Simulation summary

| Crystal | Space group | Functional | Remark | Result |
|---|---|---|---|---|
| hafnium gallium carbide Hf$_6$Ga$_2$C | P4/mmm, no. 123 | r2SCAN | without LO-TO splitting | top zone-centre optical mode 618 cm-1 |
| intermetallic TiMo$_2$Pt | Ama2, no. 40 | PET-MAD-S 1.6 (machine-learned potential) | - | formation energy per atom -0.4 eV atom⁻¹ |